First-principles data

compound, case, method, remark, quadrupole coupling C_Q of ¹⁷O [MHz]
InGaZnO4 with an amorphous structure, "O atom (bonded to 1 In, 2 Ga and 1 Zn at 1.83 to 2.15 Å), defect-free, quenched sample 2", HSE06 on r2SCAN geometries, such values missed their lab check; a learned potential made the glass, -2.85